Simulation summary

r²SCAN+rVV10 gives Ta₅Ge₃B (P6₃/mcm) an ωp,mid/ωp,max (principal values) of 0.80, an α_sol (flat surface) of 41 %, a visible light transmission (VLT) at 10 nm film thickness of 22 %, a negative of the ratio of the real to the imaginary part of the permittivity at 633 nm of 0.00, a R(633 nm) of 56 % and a ΔR between polarizations at 633 nm of 9 points.

DFT-r2SCAN predicts that ScFeGe (P6̄2m) (remark: only rough, in a semimetal) has an ωp,mid/ωp,max (principal values) of 0.74.

DFT-r2SCAN gives Ta₈CN₇ (Fm3̄m) an ωp,mid/ωp,max (principal values) of 1, an α_sol (flat surface) of 12 %, a visible light transmission (VLT) at 10 nm film thickness of 25 %, a negative of the ratio of the real to the imaginary part of the permittivity at 633 nm of 2.67, a R(633 nm) of 88 % and a ΔR between polarizations at 633 nm of 0 points.

r²SCAN+rVV10 gives Cu₂ZnGeTe₃S (Cm) (remark: only rough, in a semimetal) an ωp,mid/ωp,max (principal values) of 0.68.

r²SCAN+rVV10 gives In₄BiSb₃ (P4̄3m) (remark: only rough, in a semimetal) an ωp,mid/ωp,max (principal values) of 1.

DFT-r2SCAN gives V₅C₂ (C2/m) an ωp,mid/ωp,max (principal values) of 0.97, an α_sol (flat surface) of 41 %, a visible light transmission (VLT) at 10 nm film thickness of 18 %, a negative of the ratio of the real to the imaginary part of the permittivity at 633 nm of 0.00, a R(633 nm) of 57 % and a ΔR between polarizations at 633 nm of 2 points.

r²SCAN+rVV10 predicts that Pd5SnSe2 (I4/mmm) has an ωp,mid/ωp,max (principal values) of 1, an α_sol (flat surface) of 41 %, a visible light transmission (VLT) at 10 nm film thickness of 18 %, a negative of the ratio of the real to the imaginary part of the permittivity at 633 nm of 0.00, a R(633 nm) of 58 % and a ΔR between polarizations at 633 nm of 5 points.

DFT-r2SCAN predicts that TaNb₂VTe₈ (R3m) has an ωp,mid/ωp,max (principal values) of 1, an α_sol (flat surface) of 64 %, a visible light transmission (VLT) at 10 nm film thickness of 40 %, a negative of the ratio of the real to the imaginary part of the permittivity at 633 nm of 0.00, a R(633 nm) of 35 % and a ΔR between polarizations at 633 nm of 8 points.

r²SCAN+rVV10 gives Ho₂ZnSb₄ (P4̄m2) an ωp,mid/ωp,max (principal values) of 1, an α_sol (flat surface) of 47 %, a visible light transmission (VLT) at 200 nm film thickness of 0.00 %, a negative of the ratio of the real to the imaginary part of the permittivity at 555 nm of 0.00, a R(555 nm) of 46 % and a ΔR between polarizations at 555 nm of 0 points.

DFT-r2SCAN gives Ca₃Ni₄As₄ (Immm) an ωp,mid/ωp,max (principal values) of 0.81, an α_sol (flat surface) of 50 %, a visible light transmission (VLT) at 10 nm film thickness of 41 %, a negative of the ratio of the real to the imaginary part of the permittivity at 633 nm of 0.19, a R(633 nm) of 51 % and a ΔR between polarizations at 633 nm of 23 points.

DFT-r2SCAN predicts that TmTaOs₂ (P4/mmm) has an ωp,mid/ωp,max (principal values) of 1, an α_sol (flat surface) of 48 %, a visible light transmission (VLT) at 200 nm film thickness of 0.00 %, a negative of the ratio of the real to the imaginary part of the permittivity at 555 nm of 0.00, a R(555 nm) of 53 % and a ΔR between polarizations at 555 nm of 7 points.

DFT-r2SCAN predicts that Cr3Si-type Mo₃Sn has an ωp,mid/ωp,max (principal values) of 1, an α_sol (flat surface) of 39 %, a visible light transmission (VLT) at 200 nm film thickness of 0.00 %, a negative of the ratio of the real to the imaginary part of the permittivity at 555 nm of 0.00, a R(555 nm) of 62 % and a ΔR between polarizations at 555 nm of 0 points.